Calculated properties

Formula & Symmetry & Functional & PBE0 band gap [eV] \\
\hline
CaHgO2 & R-3m & PBE0 & 4.56 \\
alacranite (As$_{8}$S$_{9}$) & - & PBE0 & 3.08 \\